C₁₂H₂₄N₂O₆S₂V (P1) by r2SCAN+rVV10 => 2p orbital population per C atom (occupied states) 2.7, barycentre of the filled part of the C 2p band referenced to the valence band edge Ev -6.02 eV, 2p orbital population per O atom (occupied states) 4.7, barycentre of the filled part of the O 2p band referenced to the valence band edge Ev -4.55 eV, 3p orbital population per S atom (occupied states) 4.0, barycentre of the filled part of the S 3p band referenced to the valence band edge Ev -2.75 eV
Al₄Zn₃MgCa₂ (P4̄m2) by r²SCAN => 3d orbital population per Zn atom (occupied states) 9.9, centroid of the occupied Zn 3d PDOS (EF = 0) -7.49 eV, 3p orbital population per Al atom (occupied states) 3.1, centroid of the occupied Al 3p PDOS (EF = 0) -2.38 eV